Computed values

When an O atom (bonded to 4 In at 2.13 to 2.24 Å) in non-crystalline In–Ga–Zn oxide with [In]:[Ga]:[Zn] = 10:1:1 (defect-free, quenched sample 4) is calculated with DFT (r2SCAN) (remark: such values missed their lab check; a learned potential made the glass), the quadrupole coupling C_Q of ¹⁷O is -0.89 MHz and the field-gradient asymmetry η is 0.64.